| compound | system | functional | remark | energy of the parent bulk crystal relative to the bulk monoclinic (P21/c) phase [meV per cation] |
|---|---|---|---|---|
| a free-standing (100) film of 8 cation layers cut from tetragonal (P42/nmc) HfO2 | indexed on a 3.6 × 3.6 × 5.2 Å cell, with 1 × (O replaced by 2 F) on each face per 37 Å² cell | r2SCAN+rVV10 | not checked against measurements | 127.8 |
| a free-standing (112) film of 8 cation layers cut from tetragonal (P42/nmc) Hf0.5Zr0.5O2 | indexed on a 3.6 × 3.6 × 5.2 Å cell, Hf and Zr in alternate planes, with 1 × (3 O replaced by 2 N) on each face per 37 Å² cell | HSE06 on r2SCAN+rVV10 geometries | not checked against measurements | 124.8 |